Calculated properties

Hf2TiSiO8 [I-4m2] was studied in DFT-LDA, where its energy of mixing from HfSiO4 and HfTiO4 in the I41/amd structure equals 10.80 meV/atom.